At the HSE06 on r2SCAN geometries level, an O atom (bonded to 3 Ga; 2.65 Å from the defect) at interstitial H (charge -1; as a hydroxyl; nearest metals Ga at 2.4 Å, In at 2.7 Å, In at 2.8 Å, Ga at 3.0 Å and Ga at 3.1 Å) in non-crystalline In-Ga oxide of metal composition In:Ga = 1:1 (remark: such values missed their lab check; a learned potential made the glass; it may ionize in a larger cell; metals trap two of the electrons, and in HSE06 such forms are almost never as stable as charge +1) shows a ¹⁷O C_Q of 5.06 MHz.